First-principles data

formula, case, functional, remark, change in work function on adsorption (ΔΦ) [eV], absolute value of the Hirshfeld magnetic moment on the adsorbate [μ_B]
Zr(NEtMe)4 adsorbed on bare Ti(0001), molecularly adsorbed at 0.64 per nm², r2SCAN+rVV10, "may include a change of the slab's magnetic state; the slab's magnetism is unchecked; the slab's magnetism is probably much exaggerated; at best metastable, as a reacted form is lower in r2SCAN+rVV10", -1.42, 0.92